Within PBEsol ΔSCF on r2SCAN+rVV10 geometries, a C atom (in a molecule with no bond to the surface; bonded to 3 H and C; one of 2 alike) of intact adsorbed 3-hexyne on (101) surface of α-cristobalite SiO2 bearing 2.4 trimethylsiloxy and 2.4 OH groups per square nanometer (surface coverage 0.61 nm⁻²) (remark: not checked against measurements; one of several forms of this termination; at best metastable, as a reacted form is lower) is found to have a core-level C 1s binding-energy shift (relative to C bonded to 3 H and C in gaseous hexyne) of -1.15 eV.